Calculated properties

Task: estimate the r2SCAN+rVV10 result for a surface Mg atom (bonded to 5 O, and to Al of the adsorbate; 0.1 Å below the adsorbate-free surface's top heavy atom; one of 2 alike) beside the adsorbed product of the step AlMe3 → AlMe2* + Me* on clean MgO(100) (surface coverage 0.71 nm⁻²) (remark: the product may have lower forms).
Answer: shortest bond length Mg-O 1.99 Å, longest bond length Mg-O 2.24 Å and bond length Mg-Al (to the adsorbate) 2.50 Å